Ir in Fm-3m, randomly placed Zn atoms on Ir sites, 5.8 per 100 lattice sites; PBEsol; DOS at E$_F$ 0.89 states/(eV atom)
ZrSi2 in Cmcm, free-standing 0.42 nm diameter [100] nanowire, 3 atoms per repeat, as ZrSi2; r2SCAN (remark: magnetic here, unlike the bulk, perhaps spuriously; another spin state competes); DOS at E$_F$ 0.584 states/(eV atom)
Ta$_{45}$Ti$_{30}$N$_{25}$ in amorphous form, prepared by the melt-quenching technique; PBEsol (remark: a learned potential made the glass); density of states at the Fermi energy N(E$_F$) 0.69 states/(eV atom)
TiSi2 in Fddd, randomly placed Al atoms on Si sites, 6.2 per 100 lattice sites, or 9% of the Si sites; PBEsol; DOS at E$_F$ 0.43 states/(eV atom)
AuAl$_2$ in Fm$\bar{3}$m, No. 225, free-standing 2.9 nm thick (100) film, atomic layers: 19, termination: Al on both faces; PBEsol on rescaled r²SCAN geometries; DOS at E$_F$ 0.381 states/(eV atom)
Pt$_2$Al$_3$ in P$\bar{3}$m1, No. 164, antisite disorder, degree of long-range order η = 0.00, 1 for perfect order, 0 for a random alloy; PBEsol (remark: the lattice partly rebuilt itself on relaxing; a cell changed shape, which a film might not allow; not fully relaxed); DOS at E$_F$ 0.29 states/(eV atom); excess energy per atom over the defect-free crystal 0.306 eV/atom
amorphous Ru36W54N10, melt-quenched; PBEsol (remark: a learned potential made the glass); density of states at the Fermi energy N(E$_F$) 0.73 states/(eV atom)
Al$_3$Sc in Pm$\bar{3}$m, No. 221, randomly placed interstitial B atoms, 2.9 defects per 100 lattice sites; PBEsol; DOS at E$_F$ 0.34 states/(eV atom)
W2N in I41/amd, free-standing 0.93 nm diameter [100] nanowire, 24 atoms per repeat, as W16N8; PBEsol on rescaled r²SCAN geometries; DOS at E$_F$ 0.486 states/(eV atom)
TaSi2 in P6222, free-standing 0.78 nm thick (10-11) film, 20 atomic layers, both faces Si-terminated and cut 0.67 Å above the next Si layer; PBEsol on rescaled r²SCAN geometries; DOS at E$_F$ 0.475 states/(eV atom)
Ta$_{48}$Ti$_{12}$N$_{40}$ in amorphous form, prepared by the melt-quenching technique; PBEsol (remark: one sample is partly crystalline; a learned potential made the glass); density of states at the Fermi energy N(E$_F$) 0.45 states/(eV atom)
Ru$_{36}$Ta$_{54}$C$_{10}$ in amorphous form, prepared by the melt-quenching technique; PBEsol (remark: a learned potential made the glass); density of states at the Fermi energy N(E$_F$) 0.71 states/(eV atom)
TiSi in Pnma, No. 62, randomly placed Ti atoms on Si sites, 24% of Si sites or 12.0 defects per 100 total sites, initial magnetic moments parallel; r²SCAN on PBEsol geometries (remark: the lattice partly rebuilt itself on relaxing; a cell changed shape, which a film might not allow; this functional tends to overestimate metals' moments; relaxed without spin); DOS at E$_F$ 0.67 states/(eV atom)
TiAl in P4/mmm, No. 123, randomly placed interstitial C atoms, 5.9 defects per 100 lattice sites; PBEsol; DOS at E$_F$ 0.81 states/(eV atom)
Ta in Im$\bar{3}$m, No. 229, randomly placed In atoms on Ta sites, 3.0 defects per 100 lattice sites; LDA on PBEsol geometries; DOS at E$_F$ 1.1 states/(eV atom)
NbSi$_2$ in P6$_2$22, No. 180, free-standing 1.2 nm thick (10-10) film, 17 atomic planes, both surfaces truncated at the Si plane 0.66 Å above the next Si plane; PBEsol + non-self-consistent spin-orbit coupling on rescaled r²SCAN geometries; DOS at E$_F$ 0.581 states/(eV atom)